CH3C(C)C(CH)CH3 + O → CH3C(C)C(C)CH3 + OH reaction with all species adsorbed on Ru(0001)
functional: rev-vdW-DF2
remark: this method missed its lab check
activation barrier from the separately adsorbed reactants: 1.51 eV

reaction of adsorbed Al(CH3)3Br with adsorbed MoO2Br to form adsorbed Al(CH3)2Br and MoO2(CH3)Br on Mo(321)
functional: RPBE//rev-vdW-DF2
remark: the program warned about an electronic state; close to its periodic image, so may depend on the cell's size; the path may rise further; only an estimate, as no saddle converged; further bonds break past the saddle
activation barrier from the separately adsorbed reactants: 0.38 eV

RhCl2 + H → RhCl + HCl reaction with all species adsorbed on Rh(111)
functional: RPBE//rev-vdW-DF2
remark: only an estimate, as no saddle converged; the top lies below the separated reactants or products
activation barrier from the separately adsorbed reactants: 1.35 eV